According to PBEsol on r2SCAN geometries, Au solute in RhAl (space group Pm$\bar{3}$m) (rich limits from the elemental reference phases or the onset of spontaneous vacancy formation, neglecting secondary compound phases) (remark: the same calculation in r2SCAN missed its lab check) has a Rh-rich equilibrium activation enthalpy of diffusion via V_Al, with its most stable site as the zero of energy of 2.84 eV and an equilibrium activation energy Q for diffusion via Al vacancies in the Al-rich limit, measured from its lowest-energy site of 6.56 eV.
At the DD-PBE0 on HSE06 geometries level, a substitutional Ti impurity at the Hf site neighboring a missing O atom in zircon-type HfSiO$_4$ (charge +1, spin 1/2, about Cs symmetry, nucleus: O with 1 Si at 1.62 Å, 1 Hf at 2.09 Å and 1 Ti at 2.16 Å, 2.16 Å from the atom with the most spin, mean of 2 alike) shows a ¹⁷O A$_{iso}$ of 1.33 MHz, an electron–nuclear dipolar coupling constant T for ¹⁷O (A∥ = A$_{iso}$ + 2T) of -1.59 MHz and a spin density integrated over the atom's Voronoi cell of 0.008 electrons.